Simulation summary

tetragonal Ca2NpF8 (I4/mmm) was studied in r2SCAN, where its net magnetic moment equals 0.27 μB per atom. C14 MgIr2 was studied in r2SCAN, where its states at the Fermi level equals 0.73 per eV per atom. BiSbO3 (Pnnm) was studied in r2SCAN+rVV10, where its gap slope with pressure equals -57.3 meV/GPa, its computed gap slope with log volume equals 1.79 eV, its computed least direct gap slope with log volume equals 1.71 eV and its hydrostatic bulk modulus equals 31.3 GPa. Within r2SCAN+U, TlHgPuCl6 (P-31c) is found to have a magnetisation of 0.20 T. Within r2SCAN+rVV10, hexagonal Ba4OBr6 (P6_3mc) is found to have an electron density of states mass of 0.53 m_e, an effective density of conduction states at 300 K of 9.6e+18 per cm³, a distance to the next conduction band of 0.08 eV, a hole mass of 11 m_e, a hole density of states mass of 13 m_e and an effective density of valence states at 300 K of 1.2e+21 per cm³. Within r2SCAN, rhombohedral La2Ir3Ge (R-3m) is found to have a unscreened plasma energy of free electrons of 4.42 eV, a least unscreened plasma energy over polarisations of 3.95 eV, a lowest plasmon of 13.38 eV, a sunlight absorbed by an opaque piece of 40 %, a daylight through a 10 nm film of 22 % and a width of hyperbolic range of 0.00 eV. tetragonal ScTiCo2 (P4/mmm) was studied in r2SCAN, where its elastic constant (C11) equals 246 GPa, its elastic constant (C12) equals 70.7 GPa, its elastic constant (C13) equals 73.8 GPa, its elastic constant (C33) equals 242 GPa, its elastic constant (C44) equals 77.3 GPa and its elastic constant (C66) equals 76.7 GPa. Within r2SCAN+U, orthorhombic CuCoGaO4 (Imma) (remark: One compound that might be among its lowest competing phases, Cu5Co19O32 (structure by analogy, space group R3m, with 56 atoms in its primitive cell), went uncalculated, so the energy above the hull may be too low) is found to have an energy above hull of 27 meV/atom. Within r2SCAN, triclinic V2Ni4Pt3 (P-1) is found to have a states at Fermi level with spin-orbit coupling of 1.00 per eV per atom and a cohesive energy with spin-orbit coupling of 5.08 eV/atom. KAg5Cl8 (P-1) was studied in r2SCAN+rVV10, where its mean Bader charge (K) equals 0.89 e, its mean Bader charge (Ag) equals 0.71 e and its mean Bader charge (Cl) equals -0.56 e. orthorhombic FrAgCu2Cl4 (I222) was studied in r2SCAN+rVV10 shifted to the HSE06 gap, where its onset of direct absorption at 1 per μm equals 4.38 eV, its computed onset above band gap equals 0.82 eV, its onset of direct absorption at 10 per μm equals 4.87 eV, its direct absorption at 589 nm equals 0.00 per μm and its efficiency of an ideal solar cell 0.5 μm thick by direct absorption equals 0.0 %. CuMg6ZnO8 (P4/mmm) was studied in r2SCAN+U, where its plasma frequency equals 1.49 eV, its rms Fermi velocity equals 4.42 ×10⁵ m/s, its resistivity times mean free path equals 102 ×10⁻¹⁶ Ω m², its lowest plasma frequency equals 0.01 eV, its highest plasma frequency equals 1.82 eV and its resistivity times mean free path along best axis equals 67.7 ×10⁻¹⁶ Ω m².